r2SCAN meta-GGA gives La2Au4Ga3Sn (P-4m2) a bulk modulus of 96 GPa.
r2SCAN meta-GGA predicts that orthorhombic Sc-Au-Ga compound Sc₂Au₈Ga (Immm) has a states at Fermi level with spin-orbit coupling of 0.27 per eV per atom.
r2SCAN meta-GGA gives monoclinic Zr-Ni-Zn compound ZrNi₆Zn₅ (P2/m) a bulk modulus of 162 GPa.
r²SCAN+U predicts that tetragonal rubidium potassium manganese fluoride (Rb₂KMnF₆) (I4/m) has a hole mass (along c) of 2.3 m_e.